DFT results

tetragonal Ca3MgSe4 (space group #123) by r²SCAN+rVV10 => B0 56 GPa
hexagonal B2GdIr3 (space group #191) by r²SCAN => B0 263 GPa
orthorhombic C2DyMo (space group #62) by PBEsol => B0 217 GPa
Bi3ScO6 (space group R-3) by r²SCAN+rVV10 => B0 84 GPa
orthorhombic GaHo2Se (space group #63) by r²SCAN => B0 82 GPa
RaMgCrF7 (space group P21/c) by r²SCAN+U => B0 64 GPa
trigonal Bi4MgTe7 (space group #164) by r²SCAN+rVV10 => B0 31 GPa
orthorhombic KLuTe3Zn (space group #63) by r²SCAN+rVV10 => B0 25 GPa
hexagonal Co2Hf3In3 (space group #189) by r²SCAN => B0 123 GPa
monoclinic LuO9P3 (space group #9) by r²SCAN => B0 39 GPa
monazite-type CrLaO4 by r²SCAN+U => B0 106 GPa
SrMg2Sb2 (space group P-3m1) by r²SCAN+rVV10 => B0 43 GPa
monoclinic Ga6Mn5 (space group #12) by r²SCAN => B0 82 GPa
HfGeO4 (space group I41/a) by PBEsol => B0 231 GPa; vs experiment: bulk modulus = 242 GPa
Mg2ZrCu (space group P4/nmm) by r²SCAN => B0 60 GPa
cubic TiW7 (space group #229) by r²SCAN => B0 294 GPa